DFT results

## strontium platinum copper arsenide (SrPtCuAs₂) (P4/nmm)
r²SCAN results
400–700 nm absorption cross section per volume of a sphere in water in the small-particle limit: 22 μm²/μm³
700–1350 nm absorption cross section per volume of a sphere in water in the small-particle limit: 7.2 μm²/μm³

## magnesium palladium silicide (Mg₈PdSi₂) (C2/m)
r²SCAN results
400–700 nm absorption cross section per volume of a sphere in water in the small-particle limit: 10 μm²/μm³
700–1350 nm absorption cross section per volume of a sphere in water in the small-particle limit: 3.8 μm²/μm³